DFT results

Crystal & Case & Theory & Remark & ⁷¹Ga C_Q [MHz] \\
\hline
a-InGaZnO₄ at a low density of 5.24 g/cm³ & Ga atom (bonded to 4 O at 1.82 to 1.86 Å), undefected host, quenched structure no. 4 & HSE06 on r²SCAN geometries & such values missed their lab check; a learned potential made the glass & 17.5 \\